Computed values

Crystal; Symmetry; Case; Functional; Calculated band gap [eV]; experiment
SiO₂; Pccn, #56; -; HSE06@PBE; 7.49; SiO2 (phase not stated): band gap = 9.0 eV (300 K)
Co9S8; Fm-3m; -3% uniaxial strain along [001]; r2SCAN; 0.00; unstrained Co9S8 (Fm-3m): band gap = 0 eV (metallic, no gap)
V₃WO₈; C2/m, #12; -; BLYP; 0.00; -
InGa5N6; Cm; +4.5% biaxial strain in the (001) plane; HSE06@PBE; 1.92; -